Calculated properties

Li2Mg(CO3)2 in C2/m
functional: HSE06 hybrid DFT
calculated least direct gap: 7.03 eV

Tl2CoF4 in I4/mmm
functional: HSE06 hybrid DFT
calculated least direct gap: 3.99 eV

Si$_{2}$ON$_{2}$ in P4$_{2}$/m
functional: HSE06 hybrid DFT
calculated least direct gap: 7.09 eV

Ca2C in Fm-3m
functional: r2SCAN meta-GGA
calculated least direct gap: 0.41 eV

AgBiCdO4 in P2/m
functional: HSE06 hybrid DFT
calculated least direct gap: 1.39 eV

Ba2Cu(PO4)2 in C2/m
functional: r2SCAN meta-GGA
calculated least direct gap: 1.94 eV

TlCuAu$_{2}$S$_{2}$ in P$\bar{3}$1m
functional: HSE06 hybrid DFT
calculated least direct gap: 1.86 eV
density: 7.54 g/cm³
energy above competing phases: 20 meV/atom

liberite (Li$_{2}$BeSiO$_{4}$)
functional: HSE06 hybrid DFT
calculated least direct gap: 8.32 eV

Ac$_{4}$BiO$_{4}$Br in C2/m
functional: r2SCANh
calculated least direct gap: 0.87 eV
density: 8.42 g/cm³

Sb$_{2}$TeI in R$\bar{3}$m
functional: HSE06 hybrid DFT
calculated least direct gap: 0.50 eV

RbSn$_{3}$As$_{3}$ in Cmc2$_{1}$
functional: HSE06 hybrid DFT
calculated least direct gap: 1.45 eV

RbPaSe$_{3}$ in P6$_{3}$/mmc
functional: HSE06 hybrid DFT
calculated least direct gap: 1.28 eV

RbKFe4O8 in P312
functional: r2SCAN+U
calculated least direct gap: 0.44 eV

KH$_{2}$AsO$_{2}$ in Imm2
functional: HSE06 hybrid DFT
calculated least direct gap: 5.06 eV
density: 2.59 g/cm³
energy above competing phases: 342 meV/atom

TlCuMgSe$_{2}$ in I$\bar{4}$m2
functional: DFT (PBEsol)
calculated least direct gap: 0.99 eV

Tl2CrCl4 in I4/mmm
functional: HSE06 hybrid DFT
calculated least direct gap: 1.87 eV